{"formula": "non-crystalline HfO2 with 6.7 surface OH groups per square nanometer", "case": "H2O adsorbed on a full inhibitor layer of chlorotrimethylsilane (bound by SiMe3Cl + H* → SiC3H9* + HCl; 2.5 per nm²), 1.19 nm² cell, gas at 10 Pa", "xc": "transition-state theory on r²SCAN+rVV10", "remark": "this method missed its lab check on layers' densities and losses; one patch of a glass that a learned potential made", "common logarithm of the fraction of sites occupied by the intact molecule at equilibrium at 250 °C, disregarding reactions": -3.0}
{"formula": "Ta2N", "sg": "P-3m1", "case": "r2SCAN structure", "xc": "HSE", "average carrier speed at the Fermi level [×10⁵ m/s]": 9.20}
{"formula": "amorphous SiO2 with 4.1 OH per nm²", "case": "reaction O-H* + SiHCl3 → O-SiHCl2* + HCl (first ligand exchange), 1.45 nm² cell", "xc": "transition-state theory on ωB97M-V//r²SCAN+rVV10", "remark": "r2SCAN+rVV10 missed its lab check on barriers; one patch of a glass that a learned potential made", "log₁₀ of the first-order rate constant for reaction from the adsorbed state, in s⁻¹, at 300 °C": 2.6, "log₁₀ of the first-order rate constant for reaction from the adsorbed state, in s⁻¹, at 400 °C": 3.9}
{"formula": "Si(100) (2×1) reconstructed surface with every dimer atom capped by one H", "case": "reaction Si-H* + Mo(NMe2)4 → Si-Mo(NMe2)3* + HNMe2 (Mo(NMe2)4 = tetrakis(dimethylamido)molybdenum), 1.18 nm² cell, gas at 10 Pa", "xc": "transition-state theory on HSE06-D3(BJ)//r²SCAN+rVV10", "remark": "r2SCAN+rVV10 missed its lab check on sticking probabilities; a higher saddle may lie on the way; an electron probably moves on adsorption", "log10 of the net rate per site in s⁻¹ at 150 °C, ignoring competing reactions": 0.3, "log10 of the net rate per site in s⁻¹ at 250 °C, ignoring competing reactions": 0.0, "log10 of the net rate per site in s⁻¹ at 350 °C, ignoring competing reactions": -0.1, "log10 of the net rate per site in s⁻¹ at 450 °C, ignoring competing reactions": -0.2}
{"formula": "a single Mn adatom at a B step (with a triangular microfacet) of Cu(111)", "xc": "RPBE", "remark": "the same calculation in r2SCAN+rVV10 missed its lab check on barriers", "terrace hopping barrier, upper terrace [eV]": 0.025, "hopping activation energy along the base of the step [eV]": 0.200, "descent saddle-point energy for the hop mechanism, relative to the upper-edge adsorption site [eV]": 0.456, "Ehrlich–Schwöbel barrier via hopping (saddle-point energy at the step minus that on the terrace) [eV]": 0.428, "descent saddle-point energy for the exchange mechanism, relative to the upper-edge adsorption site [eV]": 0.141, "saddle-point energy for step descent by exchange relative to the terrace-diffusion saddle point [eV]": 0.114}
{"formula": "bare C54-TiSi2(001)", "case": "C atom (bonded to 3 H and Pt, and to Ti of the surface) of intact adsorbed Pt(MeCp)Me3, coverage 0.64 per nm²", "xc": "PBEsol ΔSCF on r²SCAN+rVV10 geometries", "remark": "not checked against measurements; the thin slab distorts; the surface is metastable, as it has a lower form; partly dissociated, with a bond stretched by over 18%; at best metastable, as a reacted form is lower", "C 1s core-level shift (CLS) referenced to C bonded to 3 H and Pt in a free MeCpPtMe3 molecule, with the adsorbate-free substrate's work function added [eV]": -1.04}
{"formula": "Ga-doped layered hexagonal Al0.75Sc0.25N (8.33% of cation sites, layers held flat)", "case": "clamped to the wurtzite phase's (0001) plane at -3% biaxial strain, one quasi-random Al32Sc12Ga4N48 cell", "xc": "r²SCAN+rVV10", "remark": "not checked against measurements", "energy relative to the wz film [meV per formula unit]": 553.7}
{"formula": "In/Ta-codoped Hf0.5Zr0.5O2 in the antipolar Pbca phase, 12.5 cation% In and 12.5 cation% Ta", "case": "stress-free, one quasi-random Hf12Zr12In4Ta4O64 cell", "xc": "r²SCAN+rVV10", "effective number of nearest neighbors of In": 6.8, "mean bond distance of In to its bonded neighbours [Å]": 2.202, "effective number of nearest neighbors of Hf": 6.8, "mean bond distance of Hf to its bonded neighbours [Å]": 2.135, "effective number of nearest neighbors of Zr": 6.8, "mean bond distance of Zr to its bonded neighbours [Å]": 2.145}